formula	case	method	remark	He vibrational frequency (frozen host, lowest of three modes) [cm^-1]	second-highest of the three vibrational frequencies of He in the frozen host [cm^-1]	highest of the three local vibrational mode (LVM) frequencies of He in the frozen host [cm^-1]
single He atom inserted into amorphous Ta₄N₅	in one cell, at the most stable site, with nearby atoms N 2.44, N 2.44, N 2.47, N 2.49, N 2.51, N 2.51, Ta 2.59, Ta 2.71, Ta 2.76, Ta 3.08, Ta 3.18 Å away	r²SCAN	a learned potential made the glass	244	386	493
single He atom inserted into amorphous WSi₂	in one cell, at the most stable site, with nearby atoms Si 2.41, Si 2.53, Si 2.55, Si 2.69, Si 2.70, Si 2.71, W 2.95, W 3.05, W 3.32, W 3.44, W 3.50 Å away	r²SCAN	a most stable site has a host atom moved to another place, and a lower one may have been missed; a learned potential made the glass	425	461	552